Computed values

ordered MgS0.8Se0.2 (R3m, No. 160) | PBE | mean atomic volume 23.8 Å^3/atom
Na2SnMoO6 (sodium tin molybdenum oxide) (R-3, No. 148) | r²SCAN | calculated E_g 2.69 eV